DFT results

crystal, method, remark, result
"junction between GaAsP (P fraction 0.125) and GaAs, coherently strained to (110)-oriented GaAs", HSE06+SOC, -, conduction band offset Ec(GaAs) − Ec(GaAs0.875P0.125) -0.0475 eV; valence band offset Ev(GaAs0.875P0.125) − Ev(GaAs) -0.0348 eV; computed bandgap of GaAs0.875P0.125 1.39 eV; computed bandgap of GaAs 1.30 eV
"junction between HgMgS (Hg fraction 0.3125) and MgS, coherently strained to (001)-oriented Hg0.3125Mg0.6875S", HSE06+SOC, -, conduction band offset Ec(MgS) − Ec(Hg0.3125Mg0.6875S) 1.18 eV; valence band offset Ev(Hg0.3125Mg0.6875S) − Ev(MgS) 0.652 eV; computed bandgap of Hg0.3125Mg0.6875S 2.61 eV; computed bandgap of MgS 4.44 eV
"junction between Al0.3125Ga0.6875As0.5P0.5 and InGaAs (In fraction 0.125), coherently strained to (001)-oriented GaAs", HSE06+SOC, -, conduction band offset Ec(In0.125Ga0.875As) − Ec(Al0.3125Ga0.6875As0.5P0.5) -0.355 eV; valence band offset Ev(Al0.3125Ga0.6875As0.5P0.5) − Ev(In0.125Ga0.875As) -0.392 eV; computed bandgap of Al0.3125Ga0.6875As0.5P0.5 1.84 eV; computed bandgap of In0.125Ga0.875As 1.09 eV
"junction between InGaN (In fraction 0.0625) and AlGaN (Al fraction 0.3125), coherently strained to (10−10)-oriented GaN", HSE06+SOC, -, conduction band offset Ec(Al0.3125Ga0.6875N) − Ec(In0.0625Ga0.9375N) 0.450 eV; computed bandgap of In0.0625Ga0.9375N 2.99 eV; computed bandgap of Al0.3125Ga0.6875N 3.69 eV
"junction between GaAs and Al0.5Ga0.5As0.9375P0.0625, coherently strained to (001)-oriented GaAs", HSE06+SOC, -, conduction band offset Ec(Al0.5Ga0.5As0.9375P0.0625) − Ec(GaAs) 0.329 eV; valence band offset Ev(GaAs) − Ev(Al0.5Ga0.5As0.9375P0.0625) 0.317 eV; computed bandgap of GaAs 1.30 eV; computed bandgap of Al0.5Ga0.5As0.9375P0.0625 1.95 eV
Ge/In0.1875Al0.1875Ga0.625As on GaAs(110), HSE06+SOC, this method failed a lab check: barrier for electrons, conduction band offset Ec(In0.1875Al0.1875Ga0.625As) − Ec(Ge) 0.0710 eV
"junction between KNbO3 and Ba0.5Sr0.5Hf0.25Ti0.75O3, coherently strained to (001)-oriented KNbO3", a dielectric-dependent hybrid+SOC, this method failed a lab check: barrier for electrons, conduction band offset Ec(Ba0.5Sr0.5Hf0.25Ti0.75O3) − Ec(KNbO3) 0.678 eV
"junction between KSbO3 and CaHf0.5Ti0.5O3, coherently strained to (001)-oriented LaGaO3", a dielectric-dependent hybrid+SOC, this method failed a lab check: barrier for electrons, conduction band offset Ec(CaHf0.5Ti0.5O3) − Ec(KSbO3) 3.74 eV
Zn0.25Cd0.75Se/Cd0.75Mg0.25Se on InP(001), HSE06+SOC, -, conduction band offset Ec(Cd0.75Mg0.25Se) − Ec(Zn0.25Cd0.75Se) 0.133 eV; valence band offset Ev(Zn0.25Cd0.75Se) − Ev(Cd0.75Mg0.25Se) 0.168 eV; computed bandgap of Zn0.25Cd0.75Se 1.51 eV; computed bandgap of Cd0.75Mg0.25Se 1.81 eV
"junction between InAlN (In fraction 0.1875) and GaN, coherently strained to (0001)-oriented AlN", HSE06+SOC, -, conduction band offset Ec(GaN) − Ec(In0.1875Al0.8125N) -0.187 eV; computed bandgap of In0.1875Al0.8125N 3.61 eV; computed bandgap of GaN 3.32 eV
Zn0.0625Cd0.9375Se/Zn0.1875Cd0.5Mg0.3125Se on Zn0.125Cd0.875Se(001), HSE06+SOC, -, conduction band offset Ec(Zn0.1875Cd0.5Mg0.3125Se) − Ec(Zn0.0625Cd0.9375Se) 0.416 eV; valence band offset Ev(Zn0.0625Cd0.9375Se) − Ev(Zn0.1875Cd0.5Mg0.3125Se) 0.212 eV; computed bandgap of Zn0.0625Cd0.9375Se 1.41 eV; computed bandgap of Zn0.1875Cd0.5Mg0.3125Se 2.04 eV
"junction between HgZnTe (Hg fraction 0.125) and GaSb, coherently strained to (110)-oriented GaSb", HSE06+SOC, this method failed a lab check: barrier for electrons, conduction band offset Ec(GaSb) − Ec(Hg0.125Zn0.875Te) -0.389 eV